{"compound": "C36 MgNi2", "space_group": "P63/mmc", "method": "r²SCAN", "elastic modulus c11 [GPa]": 239, "elastic modulus c12 [GPa]": 92.8, "elastic modulus c13 [GPa]": 81.6, "elastic modulus c33 [GPa]": 248, "elastic modulus c44 [GPa]": 57.2}
{"compound": "orthorhombic C3H8MnN2O6", "space_group": "Pna21", "method": "r2SCAN+U+rVV10", "conduction-band effective mass [m_0]": 6.90}